[HSE06 (relaxed in HSE06)] F-doped amorphous In-Ga-O (one F_O, In:Ga = 3:1), O site with d(O–Ga) = 1.82 Å and d(O–In) = 2.23, 2.24 Å in the defect-free cell, ε_F at CBM, μ = ½E(F2) and ½E(O2) (remark: a learned potential made the glass; not checked against measurements; one site in one model): ΔE_f (charge +1) = -1.04 eV, ΔE_f (charge -1) = 1.86 eV